Within PBE+D3(BJ), tantalum tungsten sulfide (TaWS4) (No. 187) (+1% biaxial strain parallel to (0001), zero out-of-plane strain) is found to have a density of states N(E) averaged over approximately EF ± 0.2 eV of 0.393 states/eV per atom.

In5NSb4 (No. 160) was studied in PW91, where its density of states N(E) averaged over approximately EF ± 0.2 eV equals 0.186 states/eV per atom.

Within SCAN, Y (No. 194) (under 6 GPa) is found to have a density of states N(E) averaged over approximately EF ± 0.2 eV of 1.762 states/eV per atom.

PtGeO2 (No. 166) was studied in r²SCAN, where its density of states N(E) averaged over approximately EF ± 0.2 eV equals 0.372 states/eV per atom and its mean magnitude of the group velocity on the Fermi surface equals 4.814 10⁵ m/s.

B3 HfN was studied in GGA-PBEsol, where its density of states N(E) averaged over approximately EF ± 0.2 eV equals 0.328 states/eV per atom and its mean magnitude of the group velocity on the Fermi surface equals 7.341 10⁵ m/s.

gamma-TiFeH2 (No. 65) (initial symmetry P2/m) was studied in GGA-PBE (remark: not the ground state), where its density of states N(E) averaged over approximately EF ± 0.2 eV equals 0.673 states/eV per atom, its spin polarisation near the Fermi level equals -8.18 %, its largest on-site spin moment equals 0.456 μB and its structural energy difference relative to the Cmmm form equals 0.05 meV atom⁻¹.

Within GGA-PBEsol, ZrMoCN (P3m1) (+1.5% shear strain between [0001] and [11-20]) is found to have a density of states N(E) averaged over approximately EF ± 0.2 eV of 0.686 states/eV per atom, a mean magnitude of the group velocity on the Fermi surface of 3.266 10⁵ m/s, an E_strain of 1.370 meV atom⁻¹ and a shearing stress (τ) of 2.541 GPa.

TiVO4 (I-4m2) (+0.75% biaxial strain in the (110) plane) was studied in GGA-PBE, where its density of states N(E) averaged over approximately EF ± 0.2 eV equals 0.508 states/eV per atom, its spin polarisation near the Fermi level equals 95.03 % and its largest on-site spin moment equals 0.962 μB.